DFT results

an isolated pair of neutral Br and Bi atoms, lowest electronic state found, head-on collision, by centre-of-mass energy by scalar-relativistic MP2 (remark: not checked against measurements; lacks spin-orbit coupling, which matters here) → distance of closest approach r$_0$ at E = 1 eV 2.036 Å, distance of closest approach r$_0$ at E = 3 eV 1.945 Å, distance of closest approach r$_0$ at E = 10 eV 1.765 Å, distance of closest approach r$_0$ at E = 30 eV 1.530 Å, distance of closest approach r$_0$ at E = 100 eV 1.232 Å
adsorbate-free α-quartz SiO$_2$(0001) slab capped by siloxane linkages, reaction H2S → SH* + H* (dissociative adsorption), in-plane supercell area of 1.44 nm² by r2SCAN+rVV10 (remark: the saddle covers only part of the step; the saddle may be that of another motion) → TS bond length of the new H-O bond 0.98 Å, TS bond length of the new S-Si bond 2.24 Å, TS bond length of the scissile H-S bond 2.39 Å, TS bond length of the scissile O-Si bond 1.86 Å, lower bound on the magnitude of the TS imaginary frequency 238 cm-1
amorphous InGaZnO4 of low density (5.24 g/cm³), In atom (bonded to 6 O at 2.05 to 2.34 Å), defect-free, quenched sample 5 by r2SCAN with semicore states (remark: such values missed their lab check, which had only other elements; a learned potential made the glass) → ¹¹⁵In quadrupole coupling C_Q (eQV_zz/h) -300 MHz
CH$_3$C(C)CH$_3$* → CH$_3$C(C)CH$_2$* + H* on Ru(10$\bar{1}$1) by RPBE//rev-vdW-DF2 (remark: not checked against measurements) → reaction energy at infinite separation of the adsorbed species -0.21 eV
freestanding HfO$_2$ membrane with ($\bar{1}$11) faces and 5 cation layers, derived from the monoclinic P21/c polymorph, 2 substitutional (NH)_O per 44 Å² of each surface by r2SCAN+rVV10 (remark: not checked against measurements) → average metal–oxygen bond distance for surface O bonded to 4 cations 2.18 Å, avg. Bader charge of surface O (CN = 4) -1.35 e